WMoSSe3 [P3m1], -2% biaxial strain in the (0001) plane
functional: CHGNet 0.3.0+D3(BJ) (machine-learned potential)
energy relative to the unstrained cell: 9.828 meV/atom
mean in-plane stress, positive in tension: -4.779 GPa

trigonal BiSbTe2 [P3m1], biaxial ε_∥ = -1.2%, (0001) plane
functional: PBE+D3(BJ)
energy relative to the unstrained cell: 2.053 meV/atom
mean in-plane stress, positive in tension: -0.852 GPa